Calculated properties

Rh-terminated Pnma Rh2Si(001) with a flat, clean surface ((Si) subsurface layer 0.66 Å below the top layer as cut, p(1×1) cell) was studied in r2SCAN, where its top interlayer relaxation Δd12 (negative = contraction) equals -10.6 %. Within r²SCAN+rVV10, the reaction Mo(cht)(CO)3 → MoC10H8O3* (in which its C bonds to the surface's N; Mo(cht)(CO)3 = tricarbonyl(cycloheptatriene)molybdenum) on clean (100)-oriented TiN surface (supercell area of 1.16 nm²) (remark: this method missed its lab check on barriers; the adsorbed molecule has a nearly broken bond) is found to have an Ea from the adsorbed state of 1.29 eV. the reaction [Ni(NH3)4(H2O)2]²⁺ + NH3 ⇌ [Ni(NH3)5(H2O)]²⁺ + H2O in aqueous solution was studied in r²SCAN-D4/SMD//B3LYP-D4 with no outer waters (remark: the same calculation in ωB97M-V/SMD missed its lab check; the method's mean absolute error on like measurements is 8.8 log units), where its log stability constant (log₁₀ K) at 25 °C equals 3.5. Within r²SCAN+rVV10//rev-vdW-DF2, the reaction HCl* → Cl* + H* on Si-terminated C54-TiSi2(111) precovered with 8.8 Si per nm² (1.36 nm² cell) (remark: not checked against measurements) is found to have an energy of reaction with all species adsorbed separately of -1.14 eV. a single gas-phase pair of neutral Nb and W atoms (collision: head-on, energy: CM frame, electronic state: lowest found) was studied in scalar-relativistic ωB97M-V (remark: not checked against measurements), where its distance of closest approach at 300 eV equals 0.935 Å, its distance of closest approach at 1000 eV equals 0.706 Å and its distance of closest approach at 3000 eV equals 0.520 Å. Within r²SCAN+rVV10, the reaction H* + H* → H2(g) (recombinative desorption) at neighbouring atoms of two dimers in one row (Si-H and Si-H) on H-terminated Si(001)-(2×1) with a single P atom as the dimer partner of the first atom (P with no H attached, in-plane cell area 2.36 nm2) (remark: this method missed its lab check on barriers) is found to have a barrier height of 2.34 eV, a backward barrier from the adsorbed products of 0.06 eV and an overall energy barrier including desorption (largest rise from any state to a later one) of 2.34 eV. Within r²SCAN+rVV10, the band of the umbrella of CH3 bonded to C (3 modes per cell) at the reacting site after the step Si-H* + Hf(NEtMe)4 → Si-Hf(NEtMe)3* + HNEtMe on Si(111), with one H on each top Si atom (1.2 nm² cell) (remark: not checked against measurements; this method's intensities are noisy on Si and Ge, and weak ones by twofold or more; the product may have lower forms) is found to have an infrared intensity per cell for polarization perpendicular to the surface of 0.4 km/mol. Within PBEsol at r²SCAN's lattice, a P–Mg defect pair (P_Si–Mg_Si) in beta-silicon nitride (charge state 0, C1 symmetry) is found to have a minimum P-N bond distance at the defect site of 1.571 Å. Within ωB97M-V//r²SCAN+rVV10, (cyclopentadienyl)tris(dimethylamido)hafnium adsorbed on a full inhibitor layer of butyltrihydroxysilane (bound by Si(nBu)(OH)3 + OH* → SiC4H11O3* + H2O; 4.2 per nm²), less one molecule per cell, on amorphous HfO2 surface with an OH density of 6.7 nm⁻² (supercell area of 1.19 nm²) (remark: not checked against measurements; includes a rearrangement of the surface; one patch of a glass that a learned potential made; the reference layer relaxed to a lower form) is found to have a ΔE_ads for the molecularly adsorbed state (negative = stable) of -1.09 eV. Sb_Al in Al3Sc(111) (Al/Sc-terminated, site depth 2.5 Å) was studied in BEEF-vdW on rescaled rev-vdW-DF2 geometries (remark: the same calculation in rev-vdW-DF2 missed its lab check on pure metals), where its substitution energy E_sub with SbH3 gas minus 3/2 H2 as the Sb reservoir and solid Al as the Al reservoir equals -1.00 eV and its segregation energy ΔE_seg referenced to a like site 4.9 Å beneath the surface (negative values favour this site) equals -0.27 eV. Within rev-vdW-DF2//r²SCAN+rVV10, the etch step *ZnBr + HBr(g) → *ZnBr-Br + H (on 1 O) (HBr splitting its H-Br bond; once the site has reacted with 1 HBr) on clean a-InGaZnO4 surface (at a site with one Zn that starts bonded to O at 1.95, O at 2.03, O at 2.04 and Br at 2.41 Å, 1.16 nm² cell) (remark: not checked against measurements; one patch of a glass that a learned potential made) is found to have a binding energy of the reactant to the surface (negative if bound) of -0.29 eV and a relative energy of the product (separated reactants = 0) of -0.78 eV. A surface Mo atom (bonded to 2 O and 10 Mo, and to Cl of the adsorbate; 1.1 Å below the adsorbate-free surface's top heavy atom) beside reacted SiH2Cl2 (split into ClH2Si (on O) and Cl (on Mo)) on Mo(110) surface with a 1/2 ML (2×1) oxygen overlayer in threefold sites (adsorbate coverage of 0.89 per nm²) was studied in r²SCAN on r²SCAN+rVV10 geometries (remark: other products may be lower), where its ground-state partial charge on Mo from Bader analysis equals 0.61 e and its Bader atomic charge q(Mo) in the core-hole final state, hole charge counted equals 0.18 e. A neutral Si atom on In's site in bare InN(10-10) (surface supercell of 1.61 nm²) was studied in rev-vdW-DF2//r²SCAN+rVV10 (remark: r2SCAN+rVV10 missed its lab check), where its ΔE_seg from layer 6 to the surface layer, negative when the atom prefers the surface layer equals -0.03 eV, its total-energy difference E_2nd layer − E_6th layer equals -0.87 eV, its segregation energy, 6th atomic layer → 3rd atomic layer (negative = favourable) equals 0.00 eV and its ΔE(6→4), negative when favorable equals -0.15 eV. NH3 on the bare (11-20) face of 4H-SiC (adsorbed without dissociation, 0.93/nm²) was studied in r²SCAN+rVV10 (remark: this method missed its lab check), where its Ead (negative values indicate attraction to the surface) equals -2.37 eV. the gas-phase reaction Ga(OH) → Ga + OH was studied in r²SCAN-D4//PBE0-D3(BJ) (remark: not checked against measurements), where its bond dissociation enthalpy at 298 K equals 450.2 kJ mol⁻¹. gaseous Zr(NMe2)3⁻ (singlet, anion of: tris(dimethylamido)zirconium) was studied in r²SCAN-D4//ωB97X-D3(BJ) (remark: more diffuse functions might bind the anion more), where its Eel(S = 1) − Eel(S = 0) equals 0.34 eV.